DFT results

DFT-r2SCAN run on Rh3Ca4H12(1 0 0) surface (space group #229), outermost layer a half layer of Ca4H2, subsurface H finished: tensile surface stress τ averaged over in-plane directions = 0.7 N/m
DFT-r2SCAN run on AgYS2(1 0 0) surface (space group #62), outermost layer S, subsurface Ag finished: tensile surface stress τ averaged over in-plane directions = 0.7 N/m
DFT-r2SCAN run on Al2Ga2Ca(1 0 1) surface (space group #139), outermost layer a half layer of Ca, subsurface Al finished: tensile surface stress τ averaged over in-plane directions = 0.6 N/m
DFT-r2SCAN run on AgBa2TeO6(0 0 1) surface (space group #87), outermost layer a half layer of Ba, subsurface O finished: tensile surface stress τ averaged over in-plane directions = -0.3 N/m
r2SCAN+rVV10 run on ordered Bi2Se0.5S2.5(1 1 -2) surface (space group #12), outermost layer Bi2S2, subsurface SeS finished: tensile surface stress τ averaged over in-plane directions = -0.1 N/m
DFT-r2SCAN run on SnLa2S5(1 0 0) surface (space group #55), outermost layer S, subsurface S and La finished: tensile surface stress τ averaged over in-plane directions = 0.6 N/m
r2SCAN+rVV10 run on InBa2SbSe5(1 0 0) surface (space group #36), outermost layer InBa2SbSe5, subsurface InBa2SbSe5 finished: tensile surface stress τ averaged over in-plane directions = 0.0 N/m
DFT-r2SCAN run on Sr3CoC3N3(11-20) surface (space group #176), outermost layer N (out of SrN), subsurface Sr (out of SrN), N (out of SrN), C, Sr (out of SrN) and SrCN finished: tensile surface stress τ averaged over in-plane directions = 0.8 N/m